| Formula | Symmetry | System | Functional | Result |
|---|---|---|---|---|
| Y5 Zn2 | C2/c, no. 15 | - | r2SCAN | average volume per atom 28 Å3/atom |
| rhombohedral Al4C3 | R-3m, no. 166 | - | Boltzmann equation in r²SCAN | coherence fraction κ_C/(κ_P + κ_C) at room temperature from r2SCAN BTE calculations 1.20 %; ratio of maximum to minimum directional lattice thermal conductivity at room temperature from the Boltzmann transport equation with the r2SCAN functional 1.01; lattice thermal conductivity along the least conductive direction at room temperature (BTE, r2SCAN) 28.27 W/m-K; r2SCAN Boltzmann-equation mean phonon linewidth relative to frequency at room temperature 1.21 %; average κ_L at room temperature (BTE, r2SCAN) 28.44 W/m-K; direction-averaged κ_L (r2SCAN, 300 K, 20 nm grains) 9.66 W/m-K |
| Ag1 Ga1 S3 Zn1 | Cm, no. 8 | start: HSE06 | GW (G0W0@HSE06) | theoretical band gap 2.4 eV |
| Cd2 S1 Te1 | R3m, no. 160 | - | r²SCAN+rVV10 | K_0 50 GPa |